the study of a defect (r2SCAN, against HSE06's band edges) predicts that a substitutional Cu impurity at the Bi site in β-Bi2Ti4O11 has a defect formation energy at mid-gap under the most favorable growth conditions of 1.52 eV. the study of a defect (r2SCAN+rVV10, against HSE06's band edges) predicts that an interstitial Co atom in Ag2 Cd1 S1 Sn1 Te3 in Cm has a defect formation energy at mid-gap under the most favorable growth conditions of 1.96 eV and an interstitial formation energy at mid-gap (elemental reference) of 1.37 eV. the study of a defect (r2SCAN, against HSE06's band edges) predicts that a substitutional Ni impurity at the Ag site in Ag3 N1 O3 Se1 in R3c has a defect formation energy at mid-gap under the most favorable growth conditions of 1.35 eV. the study of a defect (r2SCAN, against HSE06's band edges) gives Pd on Al's site in Bi2Al4O9 in Pbam a defect formation energy at mid-gap under the most favorable growth conditions of 1.11 eV.